| Formula | Case | Theory | Remark | E_seg relative to a substitutional site in bulk Ru (negative if bound) [eV] |
|---|---|---|---|---|
| Ni at the (21-31) twin boundary in hcp Ru | substituting for Ru 1.7 Å from the boundary plane, one solute atom per 0.93 nm² | r2SCAN | this method missed its lab check | -0.42 |